DFT results

| formula | space group | theory | density ρ [g cm⁻³] | average nearest-neighbor distance [Å] | a-axis lattice constant [Å] | length of lattice vector c [Å] | average distance from the Re site to its 8 nearest neighbors [Å] |
|---|---|---|---|---|---|---|---|
| tetragonal VRe2 | I4/mmm | r2SCAN | 16.60 | 2.610 | 3.040 | 9.164 | 2.651 |